DFT results

HSE06 hybrid DFT run on ordered In0.5Ga0.5Sb (Pmn21), (010) surface plane, d_slab = 18.0 Å finished: calculated band gap = 0.83 eV [experiment: bulk In0.5Ga0.5Sb (alloy, F-43m): band gap 0.43 eV]
optPBE-vdW run on NiAs-type IrSb, (11-20) surface plane, d_slab = 6.0 Å finished: calculated band gap = 0.00 eV
HISS+SOC run on AlPt2Ti (P4/mmm), (110) surface plane, d_slab = 6.0 Å finished: calculated band gap = 0.00 eV
HSEsol run on GaHg2CsTe4 (I222), (001) surface plane, d_slab = 4.7 Å finished: calculated band gap = 2.79 eV
PBEsol+DMFT run on Rh2CrTe4 (C2/m) finished: calculated band gap = 0.00 eV
TM run on CuTi5 (Cmmm), (100) surface plane, d_slab = 4.0 Å finished: calculated band gap = 0.00 eV
HSE06 hybrid DFT run on URh2Ge2 (P4/nmm) (remark: not the ground state) finished: calculated band gap = 0.00 eV [experiment: URh2Ge2 (phase not stated): band gap 0 eV (a metal, no gap)]
HSE06 hybrid DFT run on PbSn3Ru2 (Fmm2) finished: calculated band gap = 0.00 eV